Calculated properties

Compound & System & Method & Remark & ⁶⁷Zn quadrupolar coupling constant C_Q [MHz] & Quadrupole asymmetry parameter η \\
\hline
non-crystalline InGaZnO4 formed by cooling at 270 kelvin per picosecond & Zn atom (neighbours O at 1.92, 1.96 and 1.97 Å; H at 1.78 Å; nearest metal Ga at 2.97 Å; 1.78 Å from the defect) at an O vacancy holding one H (charge +1; as H on metal; the missing O was bonded to 2 In and 2 Zn; nearest metals Zn at 2.0 Å, Zn at 2.0 Å, In at 2.1 Å, Zn at 3.2 Å and Ga at 3.3 Å) & r²SCAN & such values missed their lab check; a learned potential made the glass; includes a lasting rearrangement of the glass & -13.5 & 0.61 \\